First-principles data

| compound | symmetry | system | observed | theory | remark | result |
|---|---|---|---|---|---|---|
| triclinic ordered BeBr1.5I0.25Cl0.25 | P1 | - | - | MGGAC | doubtful | CBM effective mass 0.94 m0 |
| rhombohedral cadmium monosulfide (CdS) | R3m | - | CdS (P63mc): band gap 2.5 eV (298 K) | vdW-DF3-opt1 | - | calculated direct band gap 0.920 eV |
| wurtzite zinc monosulfide | P6_3mc | [1-100]–[0001] shear strain: +6.75% | - | PET-OMat-S+D3(BJ) (machine-learned potential) | - | energy relative to the unstrained structure 7.753 meV per atom; σ_shear 1.862 GPa |
| trigonal GaAl2P3 | P3m1 | under 4 GPa pressure | - | PBEsol on HSE06 bands + spin-orbit coupling | - | orientation-averaged electron mobility at 300 K 510.5 cm²/(V s); μe in the basal plane at 300 K 506.8 cm²/(V s); electron mobility (∥ c, 300 K) 517.8 cm²/(V s); hole mobility μh at 300 K (averaged over directions) 147.6 cm²/(V s); in-plane (ab) hole mobility at 300 K 174.5 cm²/(V s); hole drift mobility μp (∥ c, T = 300 K) 93.82 cm²/(V s) |
| tetragonal Pt3Ni2In | P4/mmm | cell parameters taken from Pt3Ni2Au | - | DFT (PBEsol) | - | magnetic moment 0.29 μB/atom |
| monoclinic BaAsH | P2_1/m | - | - | HSE06 hybrid DFT | - | volumetric mass density 4.476 g/cm3; average nearest-neighbor distance 1.993 Å; lattice parameter along the a axis 4.630 Å; length of lattice vector b 5.035 Å; lattice parameter c 6.837 Å; lattice angle β of the conventional cell 96.87 deg |
| cubic CdPtNiPb | F-43m | - | - | DFT (PBEsol) | - | density of states within about 0.2 eV of the Fermi energy 0.522 states/eV per atom; ⟨vF⟩ 5.696 10⁵ m/s; G_VRH 12.71 GPa; VRH Young's modulus 36.90 GPa; single-crystal elastic constant C11 131.4 GPa; single-crystal elastic constant C12 126.1 GPa |
| LiScO2 | I-42d | - | - | r2SCAN meta-GGA | - | ε(0) 7.8 |